Simulation summary

Compound, Symmetry, Case, Theory, Remark, Result
bond scission of adsorbed CH3C(CH2)CH2 that gives CH3C(CH)CH2* and H* on tungsten (110), -, -, r2SCAN+rVV10//rev-vdW-DF2, the same calculation in rev-vdW-DF2 missed its lab check, reaction barrier measured from the adsorbed reactant 0.46 eV
amorphous SiO2 with a surface OH density of 4.1 nm⁻², -, "surface O atom (bonded to Si, and to Hf of the adsorbate; accepting an H bond from O; 0.6 Å below the adsorbate-free surface's top heavy atom; one of 2 alike) beside the adsorbed product of the step O-H* + O-Hf(C5H5)(NMe2)2* → (O)2Hf(C5H5)(NMe2)* + HNMe2 (earlier: HfCp(NMe2)3 binds at O-H and loses NMe2 as HNMe2), at a coverage of 0.69/nm²", r2SCAN ΔSCF on r2SCAN+rVV10 geometries, "its lab check passed, but had no case like this; one small patch, and a learned potential made the glass; the surface is metastable, as it has a lower form; the product may have lower forms", "O 1s BE (vs. E_vac of the adsorbate-free surface, one-point calibration to experiment) 537.19 eV; O 1s BE shift from the substrate signal -1.02 eV; O 1s BE shift from the substrate line (initial-state part only) -0.42 eV; final-state (screening) contribution to the O 1s binding energy shift from the substrate line -0.60 eV"
amorphous InGaZnO4 quenched at 3 K/ps, -, "O atom (bonded to 1 In, 1 Ga and 1 Zn; 2.71 Å from the defect) at an O vacancy holding one H (charge -1; as H on metal; the missing O was bonded to 1 In, 1 Ga and 2 Zn; nearest metals Zn at 1.6 Å, Zn at 1.9 Å, Ga at 2.2 Å, In at 2.6 Å and Ga at 3.0 Å)", DFT (r2SCAN), "not checked against measurements; a learned potential made the glass; metals trap two of the electrons, and in HSE06 such forms are almost never as stable as charge +1; without the cell's charged background, about 0.2 eV higher per unit of positive charge; with the core hole its sign may differ", "O 1s binding energy shift in the initial-state approximation, relative to the O mean in the pristine film -0.30 eV; O 1s BE shift (initial state only, same atom, defective minus pristine) -0.01 eV"
C2H5* → C2H4* + H* on the Si-terminated tetragonal MoSi2(112) surface, -, -, RPBE//rev-vdW-DF2, -, reaction barrier measured from the adsorbed reactant 1.93 eV
"SiF/C54-TiSi2(131) (Si/Ti-terminated, axis convention a < b < c)", -, -, optB88-vdW//rev-vdW-DF2, "the same calculation in rev-vdW-DF2 missed its lab check; some starts fell apart, so it may be short-lived", "energy of formation from HF(g), SiH4(g) and H2(g) -1.90 eV"
Al2Ca, "Fd-3m, #227", off-center C on Al's site, r2SCAN + defect scattering theory, not checked against measurements, dρ_0/dc (c → 0) 17.3 μΩ cm per at.%
CH3N* → CH3* + N* step on the Si-terminated PtSi(011) slab (axes b < a < c), -, -, harmonic transition-state theory on rev-vdW-DF2, this method missed its lab check on barriers; the surface itself rearranges, "log10 k_fwd (s⁻¹) at 200 °C -11.9; log10 k_fwd (s⁻¹) at 300 °C -7.6; log10 k_fwd (s⁻¹) at 400 °C -4.5; 300 °C reverse rate constant per site at unit coverages, log10(k/s⁻¹) -8.4"
amorphous phase of Si3N4, -, "one Ar atom, guest stationary in the most stable position of one cell, its centre 2.66 Å from the nearest atom of the empty glass, nearest guest–host pair Ar–N at 2.79 Å", r2SCAN+rVV10, a learned potential made the glass, atoms-in-molecules (AIM) charge on argon -0.05 e; Δr_max of the host atoms 0.18 Å; glass-network distortion energy ΔE_dist 0.15 eV
"Ru(0001), with a quarter layer of O in hcp hollows (2×2)", -, "C atom (in C14H17Ru; bonded to 3 H and C) of the adsorbed product of the step Ru(EtCp)2 → C14H17Ru* + H* (Ru(EtCp)2 dissociates at a C-H bond of an ethyl's CH3), coverage 0.99 per nm²", PBEsol ΔSCF on r2SCAN+rVV10 geometries, "its lab check passed, but had no case like this; the product may have lower forms", "C 1s BE (vs. E_F, one-point calibration to experiment) 284.32 eV"
a 2-atom Ir cluster on monolayer MoTe2, -, "lowest form found, unreacted with the surface", rev-vdW-DF2, the same calculation in r2SCAN+rVV10 missed its lab check; rests on an intact structure that is metastable against reacting with the surface, energy gain per atom on clustering of isolated adatoms (positive if clustering is favourable) 0.27 eV; E_detach (one atom to an isolated adatom) 0.55 eV; formation energy per atom with respect to bulk metal 3.78 eV; E_b = (E_slab + n E_atom − E_cluster/slab)/n 3.93 eV
monoclinic hafnium dioxide, -, "Hf-site Ti, q = -2, S = 1, approximate C1 symmetry", hybrid DFT (HSE06), -, net spin magnetization summed over all Hf sites 0.11 electrons; net spin magnetization summed over all O sites 0.27 electrons; net spin magnetization summed over all Ti sites 1.62 electrons
reaction AlH2(acac)* → AlH2* + acac* on Al-terminated θ-CuAl2(001), -, acac: acetylacetonate, harmonic transition-state theory on RPBE//rev-vdW-DF2, DFT didn't follow the whole path, "log10 γ at 300 °C, γ = reaction probability per gas-surface collision -7.6"
α-aluminium oxide, "R-3c, #167", "O vacancy, overall spin moment 0 μB when the defect charge is +2, 1 μB when it is +1", DD-r2SCAN, -, E(+/2+) - E_VBM 4.54 eV; E_CBM - E(+/2+) 5.61 eV
Al(CH3)2Cl* → Al(CH3)Cl* + CH3* on Mo(321), -, -, r2SCAN+rVV10//rev-vdW-DF2, this method puts whole depositions too far uphill, energy of reaction with all species adsorbed separately -0.63 eV
single Mo_ad on Si(111) with all top-layer Si atoms singly Cl-terminated, -, -, HSE06+D3(BJ)//r2SCAN+rVV10, the same calculation in r2SCAN+rVV10 missed its lab check on metal adatoms, adsorption energy referenced to the isolated gas-phase atom (negative if bound) -3.207 eV
bare (111)-oriented copper surface, -, "ordered monolayer of the alkyne C20H38 (R-C≡CH → RCC* + ½ H2, R = octadecyl), 5.21 molecules/nm², 2 per cell", rev-vdW-DF2, -, number of tail bonds in the gauche conformation 0 per cell; mean count of surface attachment bonds 4.5 per molecule; bond length ⟨r(C_mol–Cu_surf)⟩ 2.17 Å
α-AlF3(01-12) with one added AlF3 unit, -, "reaction Al(HCOO)* + F* + HCOOH(g) → Al(HCOO)2* + HF(g) at the added Al atom (originally bonded to 5 F), 1.92 nm² cell", HSE06-D3(BJ)//r2SCAN+rVV10, not checked against measurements; a state may be metastable, reaction energy of the ligand's uptake -0.83 eV
CuAu-I ordered InGaAs2, P-4m2, "As on Ga's site, In and Ga in alternate (001) planes (the real alloy is mostly random), charge +2, atom: As with 4 As at 2.49 Å, part of the defect", DFT (r2SCAN), -, ground-state Bader charge of As 0.10 e
adsorbed SiH3(NiPr2) on a fluorinated wz-ZnO (10-10) surface carrying 11.9 F atoms per nm², -, "adsorbed as the whole molecule, 0.75 per square nanometre", HSE06-D3//r2SCAN+rVV10, "not checked against measurements; the surface is metastable, as it has a lower form; a bond of the surface opens", E_ads (negative for stable adsorption) -1.28 eV